{"formula": "ZrNb₂C₂", "case": "thin (100)-oriented layer, about 10 Å thick (on the ordered crystal's own axes), with Ge for the outermost C", "xc": "DFT (PBEsol)", "mean distance to the nearest neighbour [Å]": 2.253, "height between the outermost atoms [Å]": 9.835, "distance from a replaced site to the nearest atom of the rest of the film [Å]": 2.634}
{"formula": "AuGaSe₂(101)", "sg": "P4₂/m, no. 84", "case": "8.8 Å film", "xc": "DFT (PBEsol)", "electron affinity [eV]": 3.99}
{"formula": "CaB₂NbO₆", "sg": "R-3, no. 148", "case": "Liᵢ⁰ defect, 40-atom cell", "xc": "rev-vdW-DF2", "density of states within about 0.4 eV of the Fermi level [states/eV per atom]": 0.638}
{"formula": "RbK₂Bi(11-20)", "sg": "P-6m2, no. 187", "case": "6.2 Å film", "xc": "hybrid DFT (HSE06)", "calculated band gap [eV]": 0.38}
{"formula": "NbSn₂Te₂S₂Se₂", "sg": "Cm, no. 8", "xc": "rev-vdW-DF2", "density of states within about 0.4 eV of the Fermi level [states/eV per atom]": 0.341}
{"formula": "CaMn₄Ge₆(100)", "sg": "I-42m, no. 121", "case": "9.5 Å film", "xc": "DFT (PBEsol)", "work function [eV]": 4.29}
{"formula": "CoCu₂Al(11-20)", "sg": "R3m, no. 160", "case": "3.9 Å film", "xc": "PET-OMat-S (machine-learned potential)", "surface energy [J/m2]": 1.63}
{"formula": "TlCuHfSe₃", "sg": "Cmcm, no. 63", "case": "Cd(Tl) defect, 25% Cd", "xc": "B3LYP", "remark": "doubtful", "net spin moment of the cell [μB]": 0.500, "largest spin moment on one atom [μB]": 0.135}